Calculated properties

the transition structure for gas-phase O-atom transfer, RuCl2(CO)2 + N2O → RuOCl2(CO)2 + N2 (on the singlet surface) was studied in ωB97X-D3(BJ), where its imaginary frequency ν‡ (absolute value) equals 688 cm⁻¹ and its Σq_Hirshfeld (atoms of reactant 1) equals 0.03 e.
Within PBEsol ΔSCF on r2SCAN+rVV10 geometries, an N atom (bonded to 2 C and Hf) of intact adsorbed Hf(NMe2)4 on AlN(0001), with OH on three in four of the top Al atoms and H2O on the rest (coverage 1.00 per nm²) (remark: its lab check passed, but had no case like this; the slab has an unscreened polarization field; the surface is metastable, as it has a lower form; the slab's own field lowers the top's lines by roughly 0.55 eV against the substrate's; at best metastable, as a reacted form is lower) is found to have a N 1s core ionization energy (relative to the vacuum level of the surface with no adsorbate, calibrated using one experimental peak) of 402.25 eV and a N 1s BE shift from the substrate signal of 0.35 eV.
A Ga atom (bonded to 5 O at 1.87 to 2.10 Å) in non-crystalline In–Ga–Zn oxide with [In]:[Ga]:[Zn] = 2:3:1 (non-defective cell, melt-quench realization 8) was studied in LAK on r2SCAN geometries (remark: such values missed their lab check; a learned potential made the glass; the sign means little, as η is near 1), where its nuclear quadrupole coupling constant C_Q of ⁷¹Ga equals 14.2 MHz.
Within r2SCAN with a full core hole, an O atom (of a hydroxyl; neighbours Ga at 1.87 Å (which has 4 O), Zn at 2.00 Å (4 O); H at 0.966 Å; 0.97 Å from the defect) at interstitial H (charge +1; as a hydroxyl; nearest metals Ga at 2.4 Å, Zn at 2.6 Å, Ga at 3.2 Å, Zn at 3.4 Å and Zn at 3.6 Å) in amorphous GaZnO_x (Ga/Zn = 1/1) (broadening of 1 eV, energy axis shifted so the ZnO peak matches experiment) (remark: such values missed their lab check; a learned potential made the glass; includes a lasting rearrangement of the glass) is found to have an oxygen K-edge photoabsorption onset (defined by σ reaching 0.25 Mb) of 533.72 eV, a centre of gravity of the oxygen K-edge X-ray absorption spectrum over 528–548 eV of 539.18 eV and a position of the only O K-edge absorption peak of 536.0 eV.
Within GGA-PBEsol, the band of the rock of CH3 bonded to Si (the highest in wavenumber of 3 such; 2 modes per cell) at the reacting site before the step O-H* + O-SiMe2(NMe2)* → (O)2SiMe2* + HNMe2 (earlier: SiMe2(NMe2)2 binds at O-H and loses NMe2 as HNMe2) on amorphous InGaZnO4 with a surface OH density of 6.9 nm⁻² (1.2 nm² per periodic cell) (remark: not checked against measurements; one small patch, and a learned potential made the glass) is found to have an out-of-plane IR intensity per cell of 1.9 km/mol.
Within ωB97X-D3(BJ), the reaction of gaseous Pt(CH3)2(cod) with SiH(CH3)3 to give PtH(CH3)(cod) and Si(CH3)4 (cod: 1,5-cyclooctadiene) is found to have an entropy of reaction at 298 K and 1 bar of -1.9 J/(mol K) and a vibrational zero-point term in Δ_rH of -0.8 kJ mol⁻¹.
Within rev-vdW-DF2 on r2SCAN+rVV10 geometries, the reaction Si-C + H2S → Si-SH + H-C of one molecule with one Si-C bond in Si40C44H60 model of a-SiC:H at 42 at% H (mean value for 3 representative bonds) (remark: barely checked against measurements; the glass is a bond-switching model; probably about 0.2 eV too low, to judge by coupled cluster on molecules; many such bonds gave no path) is found to have an energy of the transition state with respect to the separated reactants (free molecule and glass) of 3.03 eV and an activation energy E_a from the lowest-energy pre-reaction state at the bond of 2.75 eV.
Within r2SCAN+rVV10, MoO2Cl2 adsorbed on Si(100)-(2×1), with one Br on each dimer atom (coverage 0.85 per nm², reacted: MoO2Cl2Br (with Br from the surface, on Si)) (remark: not checked against measurements; other products may be lower) is found to have an adsorption energy with surface reaction, referenced to the gas-phase molecule (exothermic negative) of -0.46 eV.
perovskite BaTiO3 with 1 Mg for Ti and 1 W for Ti in 8 formula units (lowest arrangement found, stress-free, space group Cm) was studied in r2SCAN+rVV10 (remark: not checked against measurements), where its average distance from Ba to its bonded neighbors equals 2.837 Å, its shortest Ba–X bond (X = any bonded atom) equals 2.744 Å, its CN_eff(Ba) equals 11.8, its maximum displacement d_max of Ba from its ideal site equals 0.14 Å, its average distance from Ti to its bonded neighbors equals 1.951 Å and its shortest Ti–X bond (X = any bonded atom) equals 1.832 Å.
Within harmonic transition-state theory on optB88-vdW//rev-vdW-DF2, the reaction CH4* → CH3* + H* on Si-terminated tetragonal MoSi2(112) precovered with 6.5 CH3 per nm² (slab cell with a surface area of 1.24 nm²) (remark: the same calculation in rev-vdW-DF2 missed its lab check on clean surfaces' barriers; the surface itself rearranges; the layer rearranges into a higher form than its reference, and a lower one may exist; an adsorbed state may be short-lived; the layer has a lower arrangement that the search missed; may include a further rebuilding of the surface) is found to have a log10 of the reverse rate constant in s⁻¹ at 300 °C, per site at unit coverages of 1.1.
A surface Al atom (bonded to 9 Al, and to Al of the adsorbate; level with the adsorbate-free surface's top heavy atom; one of 2 alike) beside the adsorbed product of the step AlMe2(OiPr) → AlMe(OiPr)* + Me* on clean Al(111) (θ = 0.91 nm⁻²) was studied in PBEsol ΔSCF on r2SCAN+rVV10 geometries (remark: its lab check passed, but had no case like this; the product may have lower forms), where its Al 2p3/2 BE (vs. E_F, one-point calibration to experiment) equals 72.47 eV and its Al 2p3/2 BE shift from the substrate signal equals -0.17 eV.
Within optB88-vdW//rev-vdW-DF2, the reaction Ru(C2H5)Cp(CO)2* → Ru(C2H5)Cp(CO)* + CO* on Ru(10-15) precovered with 1.8 (Cp) per nm² (slab cell with a surface area of 1.69 nm²) (remark: the same calculation in rev-vdW-DF2 missed its lab check on clean surfaces' barriers) is found to have an E_a from the adsorbed reactant of 0.04 eV and an E_TS relative to the gas-phase reactant of -3.15 eV.
the reaction Ir(CH2CHCH2)(CO)3(g) + 3/4 N2H4(g) → Ir(s) + 3/2 C2H4(g) + 3 CO(g) + H2(g) + 3/4 N2(g) was studied in optB88-vdW//rev-vdW-DF2 (remark: this method missed its lab check, putting depositions too far uphill), where its reaction energy without zero-point or thermal corrections equals 1.73 eV, its free energy change of the reaction at 200 °C, 1 bar of each gas equals -1.74 eV, its free energy change of the reaction at 300 °C, 1 bar of each gas equals -2.36 eV and its free energy change of the reaction at 400 °C, 1 bar of each gas equals -2.97 eV.
The point defect Mg_In in bixbyite In2O3 (charge -1, S6 symmetry, local vibrational mode: the only one, in a phonon gap) was studied in r²SCAN (remark: its lab check passed, but had no case like this; may lie within the host's longitudinal optical band), where its change in harmonic vibrational wavenumber when magnesium-26 replaces magnesium-24 in the defect center equals -3.5 cm⁻¹.
Within r2SCAN+rVV10, the removal of one surface atom as SiCl4(g) on pristine p(2×2)-reconstructed Si0.5Ge0.5(100) slab with tilted dimers after Cl adsorption at 6.5 per nm² (1.23 nm² slab cell) (remark: not checked against measurements; an upper bound; one random arrangement of the alloy) is found to have a ΔE_rem (minimum over sites found, any ligands supplied by the surface) of 3.44 eV.
Within rev-vdW-DF2 on r2SCAN+rVV10 geometries, one He atom in MgAl2O4 glass (lowest-energy interstitial site of one cell, centre 2.5 Å from the nearest pristine host atom, shortest contact with the host He···Mg 2.51 Å) (remark: not checked against measurements; a learned potential made the glass) is found to have a ΔE_sol (free gas → dissolved state, negative if exothermic) of 0.09 eV.
Within LAK with a full core hole on r2SCAN geometries, the O atom (of those within 4 Å) whose 1s level changes most at an O vacancy (charge 0) in non-crystalline In–Ga–Zn oxide with [In]:[Ga]:[Zn] = 1:4:1 (remark: such values missed their lab check; a learned potential made the glass; some sites may ionize in a larger cell; some sites include a lasting rearrangement of the glass) is found to have a site-to-site variation in the centroid shift of the oxygen K-edge absorption spectrum (1σ, 32 sites) of 0.21 eV, a centroid shift of the O K-edge X-ray absorption, same atom with versus without the defect, mean over 8 sites bonded to 3 Ga of 0.00 eV, a 8-site average of the K-edge NEXAFS centroid shift for O bonded to 1 In and 2 Ga, with respect to the same atom in the defect-free cell of -0.19 eV and a per-atom defect-induced shift of the O K-edge centroid, averaged over the 3 O sites coordinated by 1 In, 1 Ga and 1 Zn of 0.07 eV.
Within PBEsol on r2SCAN geometries, antimony on the platinum sublattice at the γ_us configuration for (111) slip by 1/6[11-2] in Pt (space group Fm-3m, cubic) (remark: not checked against measurements) is found to have a segregation energy at the site closest to the fault plane (negative = bound) of -0.214 eV.
Within G0W0 from r2SCAN + r2SCAN relaxation energies, the point defect Si_i in luzonite-type Ga3AlAs4 (ordered alloy) (remark: a charge may not be stable; a lower state may be missing; not converged with the cell's size; not checked against measurements) is found to have an ε(0/2−) − E_v of 1.71 eV.
Sb_Zn-doped MgZnO2 (Pmc21) at 6.25% site fraction, 1.3×10²¹ Sb/cm³ (ordered alloy, neutral dopant supercell, cell not relaxed after doping (undoped r2SCAN lattice), m site, no spin-orbit) was studied in LAK on r2SCAN geometries (remark: the same calculation in HSE06 missed its lab check; another form is close in energy, and other methods may prefer it; the mass is rough, as the band is strongly mixed), where its electron optical effective mass equals 0.653 m₀ and its unscreened Drude plasma energy equals 1.67 eV.
An O atom (bonded to 1 In and 3 Zn; 2.67 Å from the defect) at an O vacancy (charge +2; the missing O was bonded to 2 In and 1 Zn; nearest metals Zn at 2.2 Å, In at 2.3 Å, In at 2.4 Å, Zn at 2.7 Å and In at 3.0 Å) in amorphous In-Ga-Zn oxide (In:Ga:Zn = 3:1:2) was studied in LAK on r2SCAN geometries (remark: such values missed their lab check; a learned potential made the glass; includes a lasting rearrangement of the glass), where its ¹⁷O quadrupole coupling constant (C_Q) equals 2.31 MHz.
Within r2SCAN on PBEsol geometries, copper atoms randomly occupying tantalum lattice sites in TaC (space group Fm-3m, cubic) (concentration 24% on the tantalum sublattice, 12.0 per 100 sites overall) (remark: not fully relaxed) is found to have an approx. Ta share of PDOS(E_F) of 49 %, an approx. C share of PDOS(E_F) of 26 % and an approx. Cu share of PDOS(E_F) of 24 %.
The (Nb_Zr–N_O) defect complex in m-ZrO2 (q = 0, 4-fold coordinated O site, host O–Zr bond lengths 2.15–2.27 Å) was studied in r²SCAN (remark: such values missed their lab check, which had only other elements), where its initial-state chemical shift of the zirconium 3d binding energy for one atom 2.7 Å from the centre of the defect, referenced to the perfect lattice equals -0.20 eV, its initial-state chemical shift of the zirconium 3d binding energy for one atom 2.8 Å from the centre of the defect, referenced to the perfect lattice equals -0.18 eV, its initial-state chemical shift of the zirconium 3d binding energy for one atom 3.1 Å from the centre of the defect, referenced to the perfect lattice equals -0.07 eV and its initial-state chemical shift of the zirconium 3d binding energy for one atom 4.6 Å from the centre of the defect, referenced to the perfect lattice equals 0.12 eV.
Within r2SCAN+rVV10, a free-standing (100) film of 6 cation layers cut from polar orthorhombic (Pca21) Hf0.5Zr0.5O2 (polar axis c, Hf and Zr in alternate planes, 1×2 cell, bare, doped with 1 Ce for Hf per 51 Å² cell, dopants in the second cation layer at the face with the lower vacuum level before doping) (remark: this method missed its lab check) is found to have a segregation energy of Ce from the film's middle, negative if favorable of -0.072 eV per Ce.